When gaseous ZnCl(hmds) (name: (bis(trimethylsilyl)amido)chlorozinc) is calculated with G0W0@ωB97X-D3(BJ)//ωB97X-D3(BJ) (remark: not checked against measurements), the binding energy of occupied level 2 counted down from the HOMO, degenerate levels counted once is 10.4 eV, the binding energy of occupied level 3 counted down from the HOMO, degenerate levels counted once is 10.9 eV, the binding energy of occupied level 4 counted down from the HOMO, degenerate levels counted once is 11.4 eV, the binding energy of occupied level 5 counted down from the HOMO, degenerate levels counted once is 11.7 eV, the binding energy of occupied level 6 counted down from the HOMO, degenerate levels counted once is 11.9 eV and the binding energy of occupied level 7 counted down from the HOMO, degenerate levels counted once is 12.3 eV.

We ran G0W0@ωB97X-D3(BJ)//ωB97X-D3(BJ) on gaseous In(NMe2) (name: (dimethylamido)indium) (remark: not checked against measurements) and found that its binding energy of occupied level 2 counted down from the HOMO, degenerate levels counted once is 8.5 eV, its binding energy of occupied level 3 counted down from the HOMO, degenerate levels counted once is 12.0 eV, its binding energy of occupied level 4 counted down from the HOMO, degenerate levels counted once is 12.7 eV, its binding energy of occupied level 5 counted down from the HOMO, degenerate levels counted once is 13.5 eV, its binding energy of occupied level 6 counted down from the HOMO, degenerate levels counted once is 14.6 eV and its binding energy of occupied level 7 counted down from the HOMO, degenerate levels counted once is 15.0 eV.

When gaseous GaMe2(NHtBu) (name: (tert-butylamido)dimethylgallium) is calculated with G0W0@ωB97X-D3(BJ)//ωB97X-D3(BJ) (remark: not checked against measurements), the binding energy of occupied level 2 counted down from the HOMO, degenerate levels counted once is 9.8 eV, the binding energy of occupied level 3 counted down from the HOMO, degenerate levels counted once is 10.7 eV, the binding energy of occupied level 4 counted down from the HOMO, degenerate levels counted once is 11.9 eV, the binding energy of occupied level 5 counted down from the HOMO, degenerate levels counted once is 13.0 eV, the binding energy of occupied level 6 counted down from the HOMO, degenerate levels counted once is 13.0 eV and the binding energy of occupied level 7 counted down from the HOMO, degenerate levels counted once is 13.3 eV.

We ran G0W0@ωB97X-D3(BJ)//ωB97X-D3(BJ) on gaseous InMe2(tBu) (name: (tert-butyl)dimethylindium) (remark: not checked against measurements) and found that its binding energy of occupied level 2 counted down from the HOMO, degenerate levels counted once is 9.2 eV, its binding energy of occupied level 3 counted down from the HOMO, degenerate levels counted once is 11.6 eV, its binding energy of occupied level 4 counted down from the HOMO, degenerate levels counted once is 12.3 eV, its binding energy of occupied level 5 counted down from the HOMO, degenerate levels counted once is 13.0 eV, its binding energy of occupied level 6 counted down from the HOMO, degenerate levels counted once is 13.5 eV and its binding energy of occupied level 7 counted down from the HOMO, degenerate levels counted once is 13.7 eV.

When gaseous ZnCl(OAc) (name: (acetato)chlorozinc) is calculated with G0W0@ωB97X-D3(BJ)//ωB97X-D3(BJ) (remark: not checked against measurements), the binding energy of occupied level 2 counted down from the HOMO, degenerate levels counted once is 11.5 eV, the binding energy of occupied level 3 counted down from the HOMO, degenerate levels counted once is 11.8 eV, the binding energy of occupied level 4 counted down from the HOMO, degenerate levels counted once is 11.9 eV, the binding energy of occupied level 5 counted down from the HOMO, degenerate levels counted once is 12.3 eV, the binding energy of occupied level 6 counted down from the HOMO, degenerate levels counted once is 13.4 eV and the binding energy of occupied level 7 counted down from the HOMO, degenerate levels counted once is 14.4 eV.

When gaseous GaMe2(nBu) (name: butyldimethylgallium) is calculated with G0W0@ωB97X-D3(BJ)//ωB97X-D3(BJ) (remark: not checked against measurements), the binding energy of occupied level 2 counted down from the HOMO, degenerate levels counted once is 9.6 eV, the binding energy of occupied level 3 counted down from the HOMO, degenerate levels counted once is 11.7 eV, the binding energy of occupied level 4 counted down from the HOMO, degenerate levels counted once is 12.2 eV, the binding energy of occupied level 5 counted down from the HOMO, degenerate levels counted once is 13.0 eV, the binding energy of occupied level 6 counted down from the HOMO, degenerate levels counted once is 13.4 eV and the binding energy of occupied level 7 counted down from the HOMO, degenerate levels counted once is 13.7 eV.

We ran G0W0@ωB97X-D3(BJ)//ωB97X-D3(BJ) on gaseous Al(NCO) (name: (isocyanato)aluminium) (remark: not checked against measurements) and found that its binding energy of occupied level 2 counted down from the HOMO, degenerate levels counted once is 11.3 eV, its binding energy of occupied level 3 counted down from the HOMO, degenerate levels counted once is 15.8 eV, its binding energy of occupied level 4 counted down from the HOMO, degenerate levels counted once is 17.0 eV, its binding energy of occupied level 5 counted down from the HOMO, degenerate levels counted once is 18.2 eV, its binding energy of occupied level 6 counted down from the HOMO, degenerate levels counted once is 28.6 eV and its binding energy of occupied level 7 counted down from the HOMO, degenerate levels counted once is 33.8 eV.

When gaseous MgO (name: magnesium monoxide) is calculated with G0W0@ωB97X-D3(BJ)//ωB97X-D3(BJ) (remark: not checked against measurements; spin-contaminated), the binding energy of occupied level 2 counted down from the HOMO, degenerate levels counted once is 10.3 eV, the binding energy of occupied level 3 counted down from the HOMO, degenerate levels counted once is 11.1 eV, the binding energy of occupied level 4 counted down from the HOMO, degenerate levels counted once is 11.4 eV, the binding energy of occupied level 5 counted down from the HOMO, degenerate levels counted once is 11.8 eV, the binding energy of occupied level 6 counted down from the HOMO, degenerate levels counted once is 12.9 eV and the binding energy of occupied level 7 counted down from the HOMO, degenerate levels counted once is 26.3 eV.

We ran G0W0@ωB97X-D3(BJ)//ωB97X-D3(BJ) on gaseous InH(NH2)2 (name: diamidohydridoindium) (remark: not checked against measurements) and found that its binding energy of occupied level 2 counted down from the HOMO, degenerate levels counted once is 9.7 eV, its binding energy of occupied level 3 counted down from the HOMO, degenerate levels counted once is 11.3 eV, its binding energy of occupied level 4 counted down from the HOMO, degenerate levels counted once is 12.0 eV, its binding energy of occupied level 5 counted down from the HOMO, degenerate levels counted once is 14.8 eV, its binding energy of occupied level 6 counted down from the HOMO, degenerate levels counted once is 15.9 eV and its binding energy of occupied level 7 counted down from the HOMO, degenerate levels counted once is 23.8 eV.

We ran G0W0@ωB97X-D3(BJ)//ωB97X-D3(BJ) on gaseous MgS (name: magnesium monosulfide) (remark: not checked against measurements) and found that its binding energy of occupied level 2 counted down from the HOMO, degenerate levels counted once is 9.2 eV and its binding energy of occupied level 3 counted down from the HOMO, degenerate levels counted once is 18.3 eV.

When gaseous AlCl3(py) (name: trichloro(pyridine)aluminium) is calculated with G0W0@ωB97X-D3(BJ)//ωB97X-D3(BJ) (remark: not checked against measurements), the binding energy of occupied level 2 counted down from the HOMO, degenerate levels counted once is 11.2 eV, the binding energy of occupied level 3 counted down from the HOMO, degenerate levels counted once is 11.2 eV, the binding energy of occupied level 4 counted down from the HOMO, degenerate levels counted once is 11.5 eV, the binding energy of occupied level 5 counted down from the HOMO, degenerate levels counted once is 12.1 eV, the binding energy of occupied level 6 counted down from the HOMO, degenerate levels counted once is 12.8 eV and the binding energy of occupied level 7 counted down from the HOMO, degenerate levels counted once is 12.8 eV.

When gaseous GaH2(SMe) (name: dihydrido(methanethiolato)gallium) is calculated with G0W0@ωB97X-D3(BJ)//ωB97X-D3(BJ) (remark: not checked against measurements), the binding energy of occupied level 2 counted down from the HOMO, degenerate levels counted once is 10.3 eV, the binding energy of occupied level 3 counted down from the HOMO, degenerate levels counted once is 11.4 eV, the binding energy of occupied level 4 counted down from the HOMO, degenerate levels counted once is 12.8 eV, the binding energy of occupied level 5 counted down from the HOMO, degenerate levels counted once is 14.7 eV, the binding energy of occupied level 6 counted down from the HOMO, degenerate levels counted once is 15.0 eV and the binding energy of occupied level 7 counted down from the HOMO, degenerate levels counted once is 15.7 eV.

We ran G0W0@ωB97X-D3(BJ)//ωB97X-D3(BJ) on gaseous InCl3(AsH3) (name: (arsine)trichloroindium) (remark: not checked against measurements) and found that its binding energy of occupied level 2 counted down from the HOMO, degenerate levels counted once is 11.4 eV, its binding energy of occupied level 3 counted down from the HOMO, degenerate levels counted once is 12.5 eV, its binding energy of occupied level 4 counted down from the HOMO, degenerate levels counted once is 12.7 eV, its binding energy of occupied level 5 counted down from the HOMO, degenerate levels counted once is 15.2 eV, its binding energy of occupied level 6 counted down from the HOMO, degenerate levels counted once is 15.2 eV and its binding energy of occupied level 7 counted down from the HOMO, degenerate levels counted once is 22.7 eV.

When gaseous GaHMe2 (name: hydridodimethylgallium) is calculated with G0W0@ωB97X-D3(BJ)//ωB97X-D3(BJ) (remark: not checked against measurements), the binding energy of occupied level 2 counted down from the HOMO, degenerate levels counted once is 10.4 eV, the binding energy of occupied level 3 counted down from the HOMO, degenerate levels counted once is 13.9 eV, the binding energy of occupied level 4 counted down from the HOMO, degenerate levels counted once is 14.2 eV, the binding energy of occupied level 5 counted down from the HOMO, degenerate levels counted once is 14.5 eV, the binding energy of occupied level 6 counted down from the HOMO, degenerate levels counted once is 22.0 eV and the binding energy of occupied level 7 counted down from the HOMO, degenerate levels counted once is 25.8 eV.

We ran G0W0@ωB97X-D3(BJ)//ωB97X-D3(BJ) on gaseous AlMe3(AsH3) (name: (arsine)trimethylaluminium) (remark: not checked against measurements) and found that its binding energy of occupied level 2 counted down from the HOMO, degenerate levels counted once is 10.6 eV, its binding energy of occupied level 3 counted down from the HOMO, degenerate levels counted once is 13.1 eV, its binding energy of occupied level 4 counted down from the HOMO, degenerate levels counted once is 13.2 eV, its binding energy of occupied level 5 counted down from the HOMO, degenerate levels counted once is 13.4 eV, its binding energy of occupied level 6 counted down from the HOMO, degenerate levels counted once is 13.6 eV and its binding energy of occupied level 7 counted down from the HOMO, degenerate levels counted once is 14.2 eV.

We ran G0W0@ωB97X-D3(BJ)//ωB97X-D3(BJ) on gaseous InMe2(nPr) (name: dimethyl(propyl)indium) (remark: not checked against measurements) and found that its binding energy of occupied level 2 counted down from the HOMO, degenerate levels counted once is 9.2 eV, its binding energy of occupied level 3 counted down from the HOMO, degenerate levels counted once is 12.0 eV, its binding energy of occupied level 4 counted down from the HOMO, degenerate levels counted once is 12.0 eV, its binding energy of occupied level 5 counted down from the HOMO, degenerate levels counted once is 12.5 eV, its binding energy of occupied level 6 counted down from the HOMO, degenerate levels counted once is 12.9 eV and its binding energy of occupied level 7 counted down from the HOMO, degenerate levels counted once is 13.5 eV.